Computed values

Calculations on a Cl-on-O substitution (Cl_{O}) in Sr6TiO8 [No. 225] (24e position (0.2, 0, 0), grown under conditions most conducive to this defect) with r2SCAN with HSE06 band edges (remark: further charges may be stable) yield a defect formation energy of the 0 charge state for E_F at the valence band edge of -0.01 eV.
With r2SCAN with HSE06 band edges, we obtain for S on Cl's site in ErMoO4Cl [C2/m] (in the growth that favours it most) a defect formation energy of the +2 charge state for E_F at the valence band edge of -0.73 eV and a defect formation energy of the +1 charge state for E_F at the valence band edge of 0.00 eV.
Calculations on a Sn antisite on the Hf site (Sn_{Hf}) in Sr4Hf3SnO12 [No. 2] (1a site at x = 0, y = 0, z = 0, growth conditions giving the lowest defect formation energy) with r2SCAN with HSE06 band edges (remark: further charges may be stable) yield a defect formation energy of the 0 charge state for E_F at the valence band edge of 0.00 eV.
With r2SCAN with HSE06 band edges, we obtain for a H interstitial (H_{i}) in Nd(SO4)(OH) [No. 14] (at the chemical potential limit most favorable to the defect) a defect formation energy of the -1 charge state for E_F at the valence band edge of 6.63 eV.
Calculations on Mn on Ca's site in Ba2CaC6O6N6 [R-3] (in equilibrium with the phases into which the crystal would decompose) with r2SCAN with HSE06 band edges (remark: further charges may be stable) yield a defect formation energy of the +3 charge state for E_F at the valence band edge of -1.45 eV, a defect formation energy of the +2 charge state for E_F at the valence band edge of -2.08 eV, a defect formation energy of the +1 charge state for E_F at the valence band edge of -1.04 eV and a defect formation energy of the 0 charge state for E_F at the valence band edge of 0.72 eV.
With r2SCAN with HSE06 band edges, we obtain for a Te antisite on the Sn site (Te_{Sn}) in SrSnTeO6 [No. 149] (at the chemical potential limit most favorable to the defect) (remark: further charges may be stable) a defect formation energy of the 0 charge state for E_F at the valence band edge of 0.97 eV.
Calculations on a Mn-on-Zr substitution (Mn_{Zr}) in La2Zr2O7 [No. 12] (at the chemical potential limit most favorable to the defect) with r2SCAN with HSE06 band edges yield a defect formation energy of the +2 charge state for E_F at the valence band edge of -2.03 eV, a defect formation energy of the +1 charge state for E_F at the valence band edge of -1.16 eV and a defect formation energy of the 0 charge state for E_F at the valence band edge of 1.51 eV.
With r2SCAN with HSE06 band edges, we obtain for a Tb-on-Ca substitution (Tb_{Ca}) in CaGe2O5 [No. 2] (at the chemical potential limit most favorable to the defect) (remark: further charges may be stable) a defect formation energy of the -1 charge state for E_F at the valence band edge of 7.01 eV.
With r2SCAN with HSE06 band edges, we obtain for a Zr-on-Hf substitution (Zr_{Hf}) in monoclinic HfO2 (at the chemical potential limit most favorable to the defect) (remark: further charges may be stable) a defect formation energy of the 0 charge state for E_F at the valence band edge of 0.01 eV, a defect formation energy of the -1 charge state for E_F at the valence band edge of 5.41 eV and a defect formation energy of the -2 charge state for E_F at the valence band edge of 11.04 eV.
With r2SCAN with HSE06 band edges, we obtain for a H interstitial (H_{i}) in AgZn2GaO4 [No. 121] (in equilibrium with the host's decomposition products) a defect formation energy of the +1 charge state for E_F at the valence band edge of -0.31 eV.
With r2SCAN with HSE06 band edges, we obtain for a Ti-on-Nb substitution (Ti_{Nb}) in Ca3Al3NbSi2O14 [No. 150] (at the chemical potential limit most favorable to the defect) (remark: further charges may be stable) a defect formation energy of the 0 charge state for E_F at the valence band edge of 1.39 eV and a defect formation energy of the -1 charge state for E_F at the valence band edge of 3.07 eV.
With r2SCAN with HSE06 band edges, we obtain for a Mo-on-vanadium substitution (Mo_{V}) in orthorhombic BiVO4 (at the chemical potential limit most favorable to the defect) (remark: further charges may be stable) a defect formation energy of the +1 charge state for E_F at the valence band edge of -2.58 eV.